Calculated properties

Crystal	Symmetry	Case	Method	Remark	Result
Hf2Ni4ZnAl	P-3m1	-	PBEsol	-	density of states within about 0.2 eV of the Fermi level 0.654 states/eV per atom
TiNb2Mn3	P4/mmm	(110) surface, 6.4 Å film	PBEsol	-	density of states within about 0.2 eV of the Fermi level 1.042 states/eV per atom; spin polarisation near the Fermi level -39.76 %; largest spin moment on one atom 1.819 μB
(1 0 0)-oriented Pd5Au2Zn2 surface	C2/m	11.2 Å thick	optB86b-vdW	-	density of states within about 0.2 eV of the Fermi level 0.532 states/eV per atom
(10-10)-oriented Y4PdZn2Al surface	R-3m	7.2 Å thick	PBEsol	-	density of states within about 0.2 eV of the Fermi level 0.914 states/eV per atom
(0 0 1)-oriented YRu4P2 surface	P4_2/mnm	9.4 Å thick	LDA	-	density of states within about 0.2 eV of the Fermi level 1.077 states/eV per atom
Mg5Zn	P4/mmm	-	LDA	-	density of states within about 0.2 eV of the Fermi level 0.423 states/eV per atom
LaYNiCu	Amm2	(010) surface, 11.3 Å film	r²SCAN	-	density of states within about 0.2 eV of the Fermi level 0.785 states/eV per atom
PtAuAg2	R-3m	-	TM	-	density of states within about 0.2 eV of the Fermi level 0.347 states/eV per atom; mean Fermi velocity 9.467 10⁵ m/s
YSi2	-	(10-11) film, about 8 Å thick	PBEsol	doubtful	density of states within about 0.2 eV of the Fermi level 0.344 states/eV per atom
Ag3Al	C2/m	-	HSE06	-	density of states within about 0.2 eV of the Fermi level 0.234 states/eV per atom
Cr5Mn	-	(100) film, about 13 Å thick ({100} on the underlying cubic axes), with Ti for the outermost Cr	PBEsol	-	density of states within about 0.2 eV of the Fermi level 1.089 states/eV per atom; largest spin moment on one atom 0.192 μB; spin polarisation near the Fermi level -2.30 %
LaCuIrGe2	I-4m2	(100) surface, 8.3 Å film	LDA	-	density of states within about 0.2 eV of the Fermi level 0.628 states/eV per atom
(1 0 0)-oriented Fe2Pd3Ni surface	C2/m	3.9 Å thick	PBEsol	-	density of states within about 0.2 eV of the Fermi level 1.062 states/eV per atom; spin polarisation near the Fermi level -68.94 %; largest spin moment on one atom 3.294 μB
MnFe2CoNi2	P4mm	(110) surface, 5.2 Å film	PBEsol	-	density of states within about 0.2 eV of the Fermi level 1.214 states/eV per atom; largest spin moment on one atom 3.740 μB
(10-11)-oriented TaCo6Si6 surface	P6/mmm	3.6 Å thick	PBEsol	-	density of states within about 0.2 eV of the Fermi level 1.168 states/eV per atom
MoPt8	I4/mmm	-	LDA	-	density of states within about 0.2 eV of the Fermi level 0.998 states/eV per atom
(1 1 0)-oriented Co3Cu2Al8 surface	Cmmm	13.1 Å thick	r2SCAN+rVV10	-	density of states within about 0.2 eV of the Fermi level 0.403 states/eV per atom
BaPdInSn2	-	thin film exposing the (100) face, roughly 10 angstroms thick, using the ordered phase's crystallographic axes, outermost indium atoms replaced by cadmium	PBEsol	doubtful	density of states within about 0.2 eV of the Fermi level 0.450 states/eV per atom
(0 1 0)-oriented La6SbBi5 surface	C2/m	13.9 Å thick	r2SCAN+D4	-	density of states within about 0.2 eV of the Fermi level 0.186 states/eV per atom
(1 1 0)-oriented VNi2Al surface	Fm-3m	6.1 Å thick	mBEEF	-	density of states within about 0.2 eV of the Fermi level 1.046 states/eV per atom
(1 1 0)-oriented Co5InAl4 surface	P4/mmm	4.0 Å thick	r²SCAN	-	density of states within about 0.2 eV of the Fermi level 0.710 states/eV per atom; spin polarisation near the Fermi level -36.64 %; largest spin moment on one atom 1.684 μB
(1 0 0)-oriented Zr2Ni2Sn surface	P4_2/mnm	14.0 Å thick	PBEsol	-	density of states within about 0.2 eV of the Fermi level 0.705 states/eV per atom
Ti2ZnO	Cmcm	(001) surface, 10.3 Å film	PBEsol	-	density of states within about 0.2 eV of the Fermi level 0.651 states/eV per atom
(11-20)-oriented ScHfP2 surface	R-3m	12.9 Å thick	optPBE-vdW	-	density of states within about 0.2 eV of the Fermi level 0.463 states/eV per atom
(0 1 0)-oriented Au3Ag4 surface	Immm	8.2 Å thick	HSE12s	-	density of states within about 0.2 eV of the Fermi level 0.251 states/eV per atom
ScZrAl	I4mm	-	r2SCAN+SOC	-	density of states within about 0.2 eV of the Fermi level 0.706 states/eV per atom; mean Fermi velocity 3.615 10⁵ m/s
TiRuRhZn	-	thin film exposing the (110) face, thickness ~9 Å, Ag replacing the outermost Rh atoms	HISS+SOC	-	density of states within about 0.2 eV of the Fermi level 0.488 states/eV per atom
Zr2CoSi2	C2/m	(001) surface, 8.2 Å film	r²SCAN	-	density of states within about 0.2 eV of the Fermi level 0.786 states/eV per atom
(10-11)-oriented Mg6Pt2Ag surface	P-3m1	10.8 Å thick	r²SCAN	-	density of states within about 0.2 eV of the Fermi level 0.408 states/eV per atom
(0 0 1)-oriented Y6Rh5Ga surface	Immm	21.7 Å thick	N12	-	density of states within about 0.2 eV of the Fermi level 0.636 states/eV per atom
LaScPt2Ge2	P-3m1	-	vdW-DF-C09	-	density of states within about 0.2 eV of the Fermi level 0.386 states/eV per atom
(0 1 0)-oriented Y2PdCuAl4 surface	Amm2	10.6 Å thick	r²SCAN	-	density of states within about 0.2 eV of the Fermi level 0.441 states/eV per atom